Simulation summary

NbFeIr2 in P4/mmm / DFT (r2SCAN) / slope of ln(magnetic moment) vs. ln(volume): 1.18 / bulk modulus under hydrostatic loading: 263 GPa
Cs2Tl2Se3 in C2/m / hybrid DFT (HSE06) / computed minimum vertical gap between the valence and conduction bands: 0.87 eV / bandgap calculated with spin–orbit coupling (SOC): 0.59 eV / computed direct band gap with SOC: 0.83 eV
Rb3KNa2Bi2 in P3m1 / hybrid DFT (HSE06) / computed minimum vertical gap between the valence and conduction bands: 0.38 eV / bandgap calculated with spin–orbit coupling (SOC): 0.00 eV
Sm2HfS5 in Pnma / DFT (r2SCAN) / samarium 5d occupation number per atom: 1.8 / hafnium 5d occupation number per atom: 2.6 / sulfur 3p occupation number per atom: 4.7 / band center ε_3p − E_VBM of occupied S states: -2.55 eV
MnGa2S4 in I-4 / DFT (r2SCAN) / band center ε_3p − E_VBM of occupied S states: -2.55 eV
Ca3V2O7 in Cm / hybrid DFT (HSE06) / computed minimum vertical gap between the valence and conduction bands: 2.08 eV
YSc2Ni in Pnma / DFT (r2SCAN) / saturation magnetization: 0.11 T / spin polarization ratio at the Fermi level: 32 %
Tl2TcBr2F4 in C2/m / r²SCAN+rVV10 / enthalpy of formation: -1.79 eV atom⁻¹
MnGe2Te2F2 in P-4m2 / DFT (r2SCAN) / conduction-band effective mass: 0.32 m_e
Ta5Ga2Sn in I4/mcm / DFT (r2SCAN) / reflectivity (450 nm): 46 % / reflectivity (550 nm): 47 % / reflectivity (633 nm): 49 % / reflectivity (650 nm): 49 %
C5H6N3NaO7 in P21/m / r²SCAN+rVV10 / m*_DOS,h: 11 m_e / effective density of states for holes at T = 300 K: 9.8e+20 cm⁻³ / energy separation ΔE to the next valence band: 0.00 eV
RbAgF4 in I4/mcm / r²SCAN shifted to the HSE06 gap / real part of the refractive index at 589 nm with the electric field perpendicular to c: 1.58 / nc(589 nm): 1.72
Mn6Ge2CN in P-4m2 / DFT (r2SCAN) / density of states at the Fermi level: 0.35 per eV per atom
NbMnGaC in P-3m1 / DFT (r2SCAN) / magnetic moment at the Mn site: 2.48 μ_B / magnetic moment at the Ga site: -0.06 μ_B
SrSiP2 in I-42d / DFT (r2SCAN) / ratio of bulk to shear moduli (K/G): 2.04 / longitudinal sound velocity: 5.57 km/s / shear-wave speed cs: 3.03 km/s / average acoustic velocity: 3.38 km/s / Debye temperature θD: 354 K / lower limit of lattice thermal conductivity: 0.80 W/m-K
Y6Mg5Sn in Cmmm / DFT (r2SCAN) / CIELAB lightness L*: 78 / CIE 1976 a* coordinate: 2 / CIELAB b* (+ yellow, − blue): 0.00 / C*ab: 2
Ba2CaAu3Sn4 in P-4m2 / DFT (r2SCAN) / stiffness coefficient c11: 77.9 GPa / stiffness coefficient c12: 36.5 GPa / stiffness coefficient c13: 44.4 GPa / stiffness coefficient c33: 80.6 GPa / stiffness coefficient c66: 24.6 GPa
Zr2N2Se in Immm / DFT (r2SCAN) / electric field gradient (EFG) Vzz at zirconium nuclei: 9.96 ×10²¹ V/m² / EFG asymmetry (Zr): 0.36 / modulus of the zirconium nuclear quadrupole coupling e²Qq/h: 42.4 MHz / highest nuclear quadrupole resonance frequency of zirconium: 12.4 MHz / electric field gradient (EFG) Vzz at nitrogen nuclei: 0.52 ×10²¹ V/m² / EFG asymmetry (N): 0.52
Y3SnN in Pm-3m / DFT (r2SCAN) / ωp: 4.17 eV / r.m.s. Fermi speed: 5.22 ×10⁵ m/s / product of resistivity and mean free path: 14.9 ×10⁻¹⁶ Ω m²
Li4Ba2SrP4 in Immm / r²SCAN shifted to the HSE06 gap / refractive index na at 589 nm: 3.04 / refractive index at 589 nm for light polarized along b: 3.24 / nc(589 nm): 3.02
Nb2V2Mo3 in C2/m / DFT (r2SCAN) / niobium 4d occupation number per atom: 4.3 / barycentre of the filled part of the Nb 4d band referenced to the Fermi energy: -2.00 eV / vanadium 3d occupation number per atom: 3.9 / barycentre of the filled part of the V 3d band referenced to the Fermi energy: -1.47 eV / molybdenum 4d occupation number per atom: 5.3 / barycentre of the filled part of the Mo 4d band referenced to the Fermi energy: -2.25 eV
K2SeBr6 in P4/mnc / r²SCAN + SOC / energy separation of the spin-split valence bands: 0.00 meV / α (VB spin splitting): 0.00 eV Å / CB spin splitting: 0.00 meV / spin-splitting coefficient αCB: 0.00 eV Å
starkeyite (MgSO4·4H2O) / r²SCAN+rVV10 / ⟨V_Bader⟩(Mg): 4.6 Å³ / ⟨V_Bader⟩(H): 1.8 Å³ / ⟨V_Bader⟩(S): 3.4 Å³ / ⟨V_Bader⟩(O): 16.2 Å³
Ti4MoBi in C2/m / DFT (r2SCAN) / reflectivity (450 nm): 54 % / reflectivity (550 nm): 54 % / reflectivity (633 nm): 55 % / reflectivity (650 nm): 55 %